Calculated properties

- orthorhombic VB(010)/orthorhombic GeF2(011): r²SCAN+rVV10 with HSE06 band edges (remark: this method failed a lab check: a barrier's change between two metals on one substrate) n-SBH 2.19 eV, p-SBH 2.95 eV
- cubic Ti3AlC(110)/rhombohedral CaSnO3(01-12): r²SCAN+rVV10 with HSE06 band edges (remark: this method failed a lab check: a barrier's change between two metals on one substrate) n-SBH 0.41 eV, p-SBH 4.39 eV
- cubic InTe(100)/orthorhombic BaMgF4(010): r²SCAN+rVV10 with HSE06 band edges (remark: this method failed a lab check: a barrier's change between two metals on one substrate) n-SBH 3.59 eV, p-SBH 5.87 eV
- orthorhombic ZrSi2(001)/rhombohedral In5Cl9(01-12): r²SCAN+rVV10 with HSE06 band edges (remark: this method failed a lab check: a barrier's change between two metals on one substrate) n-SBH 1.11 eV, p-SBH 2.57 eV